Simulation summary

Compound & Symmetry & Method & Bulk modulus [GPa] \\
\hline
orthorhombic MoNbO$_4$ & Cmmm, No. 65 & r²SCAN+U+rVV10 & 227 \\